Computed values

Rb2BaCd2Se2S2 (space group Cm) by AM05 (remark: doubtful: it includes the strain energy of another functional's geometry) → ΔEf -1.22 eV/atom
ReW2S3Se3 (space group Cm, No. 8), 2D slab, 1-layer slab by r²SCAN+D3(BJ) → ΔEf -0.53 eV/atom
CuNiSb2 (space group P-3m1, No. 164) by MACE-MPA-0 (machine-learned potential) → ΔEf -0.14 eV/atom
SrSiVBiO8 (space group P3) by r²SCAN → ΔEf -2.19 eV/atom
TiMn2Li2Se6 (space group P-31m, No. 162) by GGA-PBEsol → ΔEf -0.84 eV/atom
ZrHfSe3Te (space group C2/m, No. 12), 2D slab, 1-layer slab by r²SCAN+D3(BJ) → ΔEf -1.32 eV/atom
Zr2TiFe2Cu (space group I4/mmm) by GGA-PBEsol → ΔEf -0.21 eV/atom
Al2Ga3N2P3 (space group I-4m2, No. 119) by r²SCAN → ΔEf -0.56 eV/atom